Calculated properties

AuCu5AgIn2 in Cm was studied in r2SCAN, where its average distance from Ag to its 12 nearest neighbors equals 2.757 Å and its average distance from Cu to its 12 nearest neighbors equals 2.760 Å.